r²SCAN predicts that KNb3O3 (Pm-3m) has a net moment of 0.00 μB/atom. r2SCAN+U predicts that KMnO₃ (P4mm) has an energy of formation of -1.52 eV/atom. HSE06 defect energies with mass action predicts that MoS₂ doped to 10^20.5 cm⁻³ with niobium and grown at 1100 °C with the anion chemical potential a fraction 0.85 of the way from the anion-poor to the anion-rich limit has a log10 of the holes per cm³ of 20.50, a log10 of the solubility per cm³ of 20.67 and a supersaturation of -0.122 eV. r²SCAN gives CsIrGe (P63/mmc) a density of 7.40 g/cm³, an energy above competing phases of 295 meV/atom, a cohesive energy of 3.94 eV/atom and a states at Fermi level of 0.46 per eV per atom. PBE barriers and bonds in kinetic Monte Carlo predicts that Al(100) homoepitaxy under −2% strain at 240 K and a deposition rate of 0.5 ML/s has a log10 of the islands per cm² of 13.39 and a seed left bare at 1 ML of 12.8 %. HSE predicts that ZnTaF7 (Imma) has a calculated band gap of 6.67 eV. r2SCAN+rVV10 gives YAlO3 (R-3c) an energy of formation of -3.69 eV/atom. Experiment gives YAlO3 (perovskite, Pnma) a formation enthalpy of -1813.4 kJ/mol (298 K). HSE06 (33% exact exchange in cubic BN) with charge corrections predicts that beryllium-doped BP with a dopant concentration of 10^18.1 cm⁻³, annealed at 700 °C after growth at 1100 °C, an anion share of 0.58 and a hydrogen partial pressure of 10^−1 bar has an acceptor level of 0.0820 eV.